First-principles data

gaseous AsO(OH)2 (name: dihydroxooxoarsenic) was studied in PBE0-D3(BJ)//ωB97X-D3(BJ) (remark: not checked against measurements), where its vertical ionization energy equals 10.36 eV, its adiabatic ionization energy equals 9.10 eV, its vertical electron affinity equals 2.48 eV, its adiabatic electron affinity equals 3.18 eV and its anion vertical detachment energy equals 3.49 eV.
Within ωB97M-V//ωB97X-D3(BJ), gaseous BaI (name: barium monoiodide) (remark: not checked against measurements; the neutral has a lower form) is found to have a vertical ionization energy of 4.86 eV and an adiabatic electron affinity of 1.14 eV.
Within ωB97M-V//ωB97X-D3(BJ), gaseous OSiMe3 (name: trimethylsiloxyl radical) (remark: not checked against measurements) is found to have a vertical ionization energy of 10.15 eV, an adiabatic ionization energy (the cation is rearranged) of 5.95 eV, a vertical electron affinity of 2.32 eV and an anion vertical detachment energy of 3.36 eV.
Within PBE0-D3(BJ)//ωB97X-D3(BJ), gaseous Zr(SH)2 (name: bis(sulfanyl)zirconium) (remark: not checked against measurements; a ground state's spin is unsure) is found to have a vertical ionization energy of 7.07 eV, an adiabatic ionization energy of 6.80 eV, a vertical electron affinity of 1.13 eV and an adiabatic electron affinity of 1.26 eV.
Within CCSD(T)//ωB97X-D3(BJ), gaseous SnH(CF3) (name: hydrido(trifluoromethyl)tin) (remark: not checked against measurements) is found to have a vertical ionization energy of 9.60 eV, an adiabatic ionization energy of 9.11 eV, a vertical electron affinity of 1.65 eV, an adiabatic electron affinity of 1.75 eV and an anion vertical detachment energy of 1.81 eV.
gaseous CrO2F2 (name: difluorodioxochromium) was studied in r2SCAN-D4//ωB97X-D3(BJ) (remark: not checked against measurements; the double hybrid and the other functionals disagree), where its vertical ionization energy equals 12.61 eV, its adiabatic ionization energy equals 12.18 eV, its vertical electron affinity equals 2.39 eV, its adiabatic electron affinity equals 3.15 eV and its anion vertical detachment energy equals 3.56 eV.
Within PBE0-D3(BJ)//ωB97X-D3(BJ), gaseous Ga(allyl)Me2 (name: (allyl)dimethylgallium) (remark: not checked against measurements) is found to have a vertical ionization energy of 8.25 eV, an adiabatic ionization energy of 7.41 eV, an adiabatic electron affinity of 0.15 eV and an anion vertical detachment energy of 0.87 eV.
gaseous BH2(OH) (name: hydroxyborane) was studied in B2GP-PLYP-D3(BJ)//ωB97X-D3(BJ) (remark: not checked against measurements), where its vertical ionization energy equals 11.96 eV and its adiabatic ionization energy equals 10.95 eV.
gaseous GeEt3Cl (name: chlorotriethylgermane) was studied in ωB97M-V//ωB97X-D3(BJ) (remark: not checked against measurements), where its vertical ionization energy equals 9.69 eV and its adiabatic ionization energy equals 8.84 eV.
gaseous SiMe3(OAc) (name: (acetato)trimethylsilane) was studied in ωB97M-V//ωB97X-D3(BJ) (remark: not checked against measurements), where its vertical ionization energy equals 10.13 eV and its adiabatic ionization energy equals 8.92 eV.
Within CCSD(T)//ωB97X-D3(BJ), gaseous SnMe2Cl2 (name: dichlorodimethyltin) (remark: not checked against measurements) is found to have a vertical ionization energy of 10.53 eV, an adiabatic ionization energy of 9.84 eV, an adiabatic electron affinity of 1.08 eV and an anion vertical detachment energy of 2.83 eV.
gaseous BH2(NMe2) (name: (dimethylamino)borane) was studied in B2GP-PLYP-D3(BJ)//ωB97X-D3(BJ), where its vertical ionization energy equals 9.63 eV.
Within B2GP-PLYP-D3(BJ)//ωB97X-D3(BJ), gaseous WF5(OtBu) (name: (tert-butoxo)pentafluorotungsten) (remark: not checked against measurements) is found to have a vertical ionization energy of 11.85 eV, a vertical electron affinity of 1.61 eV, an adiabatic electron affinity of 2.20 eV and an anion vertical detachment energy of 2.73 eV.
gaseous ZnFBr (name: bromofluorozinc) was studied in r2SCAN-D4//ωB97X-D3(BJ) (remark: this method's mean absolute error is over its lab check's limit), where its vertical ionization energy equals 11.09 eV.
gaseous SOBr2 (name: thionyl bromide) was studied in ωB97M-V//ωB97X-D3(BJ) (remark: not checked against measurements), where its vertical ionization energy equals 10.48 eV, its adiabatic ionization energy equals 10.23 eV, its vertical electron affinity equals 1.11 eV and its adiabatic electron affinity equals 2.67 eV.
gaseous SiEtF (name: ethylfluorosilicon) was studied in B2GP-PLYP-D3(BJ)//ωB97X-D3(BJ) (remark: not checked against measurements), where its vertical ionization energy equals 8.76 eV, its adiabatic ionization energy equals 8.43 eV, its vertical electron affinity equals 0.27 eV and its anion vertical detachment energy equals 0.54 eV.